Mg/Si co-substituted wurtzite GaN with cation-site fractions of 16.7% Mg and 16.7% Si, (0001) thin film under 0% biaxial strain, one quasirandom Ga32Mg8Si8N48 supercell | r²SCAN+rVV10 | effective coordination number of Ga 3.9 | mean bond length of gallium atoms 1.938 Å | effective coordination number of Mg 3.9 | mean bond length of magnesium atoms 2.033 Å | effective coordination number of Si 3.9 | mean bond length of silicon atoms 1.773 Å
diamond cubic silicon (space group #227), interstitial Rh, charge 0, spin 1/2, about C2v symmetry, nucleus: Si with 4 Si at 2.34 to 2.39 Å and 1 Rh at 2.50 Å, 2.5 Å from the atom with the most spin, mean of 2 alike | PBEsol on HSE06 geometries (remark: not a gapped ground state in this method; sensitive to the k-mesh) | Voronoi spin population of the atom 0.041 electrons
native oxide of tungsten, modeled as amorphous WO3 with 4.1 OH per nm², dichlorobis(cyclopentadienyl)hafnium adsorbed, supercell area of 1.46 nm² | r²SCAN+rVV10 (remark: not checked against measurements; one patch of a glass that a learned potential made) | energy change on adsorption of the intact molecule (negative if bound) -1.01 eV
gas-phase dissociative electron attachment e⁻ + IrCp(PH3) → Ir(PH3)⁻ + Cp | r²SCAN-D4//ωB97X-D3(BJ) (remark: not checked against measurements; a ground state's spin is unsure) | thermochemical reaction threshold ΔE(0 K) 2.48 eV